Task: estimate the r2SCAN meta-GGA result for Pr₅Sn₃ [I4/mcm, No. 140].
Answer: smallest praseodymium–praseodymium separation d_min 3.20 Å, smallest tin–tin separation d_min 3.20 Å and Pr–Sn nearest-neighbor distance 3.28 Å

Task: estimate the r2SCAN+rVV10 result for Rb2Sc2NpSe6 [C2/m].
Answer: Sc–Se nearest-neighbor distance 2.73 Å, Np–Se nearest-neighbor distance 2.81 Å and Rb–Se nearest-neighbor distance 3.38 Å

Task: estimate the r2SCAN meta-GGA result for Ca6Pd5Zn [Immm].
Answer: Ca–Pd nearest-neighbor distance 3.02 Å and Ca–Zn nearest-neighbor distance 3.10 Å

Q: What does r2SCAN meta-GGA give for Mo₃Rh₃Pt₂ [Pmmm, No. 47]?
A: The smallest molybdenum–molybdenum separation d_min is 2.70 Å, the Rh–Pt nearest-neighbor distance is 2.71 Å and the Mo–Rh nearest-neighbor distance is 2.72 Å.

Task: estimate the r2SCAN+rVV10 result for Li₂TlLaBr₆ [R3, No. 146].
Answer: Li–Br nearest-neighbor distance 2.67 Å, La–Br nearest-neighbor distance 2.96 Å and Tl–Br nearest-neighbor distance 3.19 Å

Q: What does r2SCAN meta-GGA give for Nb₂RhIr₃ [Cmmm, No. 65]?
A: The Nb–Ir nearest-neighbor distance is 2.69 Å and the Nb–Rh nearest-neighbor distance is 2.72 Å.

Q: What does r2SCAN+rVV10 give for Yb4As3 [I-43d]?
A: The Yb–As nearest-neighbor distance is 2.88 Å.

Task: estimate the r2SCAN+rVV10 result for C₁₆H₃₀Al₂N₂O₂ [P1̄, No. 2].
Answer: H–C nearest-neighbor distance 1.08 Å, C–O nearest-neighbor distance 1.30 Å, N–C nearest-neighbor distance 1.32 Å and Al–O nearest-neighbor distance 1.81 Å

Q: What does r2SCAN meta-GGA give for La₂Pt₄Si₃Sb [P4̄m2, No. 115]?
A: The Pt–Si nearest-neighbor distance is 2.43 Å, the Pt–Sb nearest-neighbor distance is 2.60 Å and the La–Pt nearest-neighbor distance is 3.29 Å.

Task: estimate the r2SCAN meta-GGA result for Fe₄CuAl₅ [P4/mmm, No. 123].
Answer: Fe–Al nearest-neighbor distance 2.49 Å and Cu–Al nearest-neighbor distance 2.58 Å

Task: estimate the r2SCAN+rVV10 result for LaAgSe2 [Pm].
Answer: Ag–Se nearest-neighbor distance 2.57 Å and La–Se nearest-neighbor distance 2.97 Å

Q: What does r2SCAN+rVV10 give for C₁₂H₁₀I₃N₂Sb [P1̄, No. 2]?
A: The H–C nearest-neighbor distance is 1.08 Å, the N–C nearest-neighbor distance is 1.34 Å, the smallest carbon–carbon separation d_min is 1.35 Å, the N–Sb nearest-neighbor distance is 2.42 Å, the Sb–I nearest-neighbor distance is 2.82 Å and the H–I nearest-neighbor distance is 2.95 Å.

Q: What does r2SCAN+rVV10 give for La2SnCl2 [P-3m1]?
A: The La–Cl nearest-neighbor distance is 2.99 Å and the La–Sn nearest-neighbor distance is 3.25 Å.

Q: What does r2SCAN meta-GGA give for Sc₆Fe₂Sn [Immm, No. 71]?
A: The smallest iron–iron separation d_min is 2.16 Å, the Sc–Fe nearest-neighbor distance is 2.62 Å and the Sc–Sn nearest-neighbor distance is 2.96 Å.

Task: estimate the r2SCAN+rVV10 result for Ho₂Te₅ [Cmcm, No. 63].
Answer: smallest tellurium–tellurium separation d_min 3.07 Å and Ho–Te nearest-neighbor distance 3.10 Å

Q: What does r2SCAN meta-GGA give for Zr₄PdAl [I422, No. 97]?
A: The Pd–Al nearest-neighbor distance is 2.60 Å and the Zr–Pd nearest-neighbor distance is 2.91 Å.

Task: estimate the r2SCAN meta-GGA result for Sr₃Ag₂Al₄ [C2/m, No. 12].
Answer: smallest aluminum–aluminum separation d_min 2.59 Å, Ag–Al nearest-neighbor distance 2.62 Å, Sr–Ag nearest-neighbor distance 3.33 Å and Sr–Al nearest-neighbor distance 3.38 Å

Q: What does r2SCAN meta-GGA give for Y4Mg3 [P6/mmm]?
A: The smallest magnesium–magnesium separation d_min is 3.03 Å and the smallest yttrium–yttrium separation d_min is 3.14 Å.

Task: estimate the r2SCAN meta-GGA result for La₄RhGe [C2/c, No. 15].
Answer: La–Rh nearest-neighbor distance 2.76 Å and La–Ge nearest-neighbor distance 3.19 Å

Task: estimate the r2SCAN+rVV10 result for AgCuSb₂Se₄ [C2, No. 5].
Answer: Cu–Se nearest-neighbor distance 2.43 Å, Ag–Se nearest-neighbor distance 2.62 Å and Sb–Se nearest-neighbor distance 2.64 Å

Task: estimate the r2SCAN+rVV10 result for TmHI₂ [R3m, No. 160].
Answer: Tm–H nearest-neighbor distance 2.26 Å and Tm–I nearest-neighbor distance 3.08 Å

Q: What does r2SCAN+U+rVV10 give for RbLiMoCl6 [C2]?
A: The Mo–Cl nearest-neighbor distance is 2.37 Å, the Li–Cl nearest-neighbor distance is 2.48 Å and the Rb–Cl nearest-neighbor distance is 3.21 Å.

Q: What does r2SCAN+rVV10 give for C₁₂H₁₄ClN₅O₄ [P1̄, No. 2]?
A: The H–N nearest-neighbor distance is 1.01 Å, the C–H nearest-neighbor distance is 1.08 Å, the C–O nearest-neighbor distance is 1.21 Å, the C–N nearest-neighbor distance is 1.31 Å and the C–Cl nearest-neighbor distance is 1.73 Å.

Q: What does r2SCAN+rVV10 give for In₃S₄ [R3̄m, No. 166]?
A: The In–S nearest-neighbor distance is 2.52 Å.

Task: estimate the r2SCAN+rVV10 result for Cs₂Pu₃S₆ [C2/m, No. 12].
Answer: Pu–S nearest-neighbor distance 2.75 Å and Cs–S nearest-neighbor distance 3.51 Å

Task: estimate the r2SCAN meta-GGA result for CsKPaF₆ [P3̄1c, No. 163].
Answer: Pa–F nearest-neighbor distance 2.20 Å, K–F nearest-neighbor distance 2.66 Å and Cs–F nearest-neighbor distance 3.04 Å

Task: estimate the r2SCAN meta-GGA result for Sc₃CoGa₂ [Pnma, No. 62].
Answer: Co–Ga nearest-neighbor distance 2.42 Å, Sc–Co nearest-neighbor distance 2.63 Å and Sc–Ga nearest-neighbor distance 2.76 Å

Task: estimate the r2SCAN meta-GGA result for PuGeF₆ [Fm3̄m, No. 225].
Answer: Pu–F nearest-neighbor distance 2.17 Å and Ge–F nearest-neighbor distance 2.20 Å

Q: What does r2SCAN meta-GGA give for SrIrIn₄ [Cmcm, No. 63]?
A: The Ir–In nearest-neighbor distance is 2.66 Å, the smallest indium–indium separation d_min is 2.99 Å and the Sr–In nearest-neighbor distance is 3.36 Å.

Task: estimate the r2SCAN meta-GGA result for Ra₂EuNbO₆ [Fm3̄m, No. 225].
Answer: Nb–O nearest-neighbor distance 2.00 Å, Eu–O nearest-neighbor distance 2.30 Å and Ra–O nearest-neighbor distance 3.05 Å

Q: What does r2SCAN+rVV10 give for Sr8As5Cl [I-4]?
A: The Sr–As nearest-neighbor distance is 3.05 Å and the Sr–Cl nearest-neighbor distance is 3.18 Å.

Task: estimate the r2SCAN meta-GGA result for Tl2Zn3RhF12 [C2/m].
Answer: Rh–F nearest-neighbor distance 1.90 Å, Zn–F nearest-neighbor distance 1.96 Å and Tl–F nearest-neighbor distance 2.70 Å